Computed values

formula, space group, functional, result
tetragonal Zn4MgSr5, P4/mmm, DFT-r2SCAN, formation energy -0.1 eV/atom
orthorhombic Ba2CsI5, Immm, r²SCAN+rVV10, n-type DOS effective mass 0.76 m₀; effective density of states at the conduction band edge at 300 K 1.7e+19 per cm³; CB1–CB2 separation 0.37 eV; effective mass (holes) 8.6 m₀; valence band DOS mass 8.8 m₀; effective density of states in the valence band at 300 K 6.5e+20 per cm³
orthorhombic ScY3S4, Cmmm, DFT-r2SCAN, elastic constant C11 165 GPa; elastic constant C12 30.1 GPa; elastic constant C13 107 GPa; elastic constant C22 244 GPa; elastic constant C23 30.1 GPa; elastic constant C33 164 GPa
ScHfCu10, Pmmm, DFT-r2SCAN, shortest Cu–Cu bond length 2.38 Å; closest Hf–Cu contact distance 2.77 Å; closest Sc–Cu contact distance 2.78 Å